Simulation summary

r2SCAN+rVV10 predicts that Mo(110) grown on NdS(100), lattice match 2 has a work of separation of 2.02 J/m², a shortest interatomic distance across the interface of 2.54 Å and a ΔΦ (Mo relative to NdS) of 2.43 eV.

r2SCAN+rVV10 gives Ag3PS4(010) grown on CuAlS2(101) a work of separation of 0.392 J/m², a shortest interatomic distance across the interface of 2.37 Å and an interfacial dipole of -0.318 eV.

r2SCAN+rVV10 with HSE06 band edges predicts that the trigonal Si3N4(10-10)/CdP2(100) interface has a valence band lineup (Si3N4 measured from CdP2) of -0.934 eV and a conduction band lineup (Si3N4 measured from CdP2) of 3.09 eV.

HSE06 + spin-orbit coupling gives Ge/In0.125Ga0.875As on Ge(110) (remark: this method failed a lab check: barrier for electrons) a conduction band lineup (In0.125Ga0.875As measured from Ge) of -0.104 eV.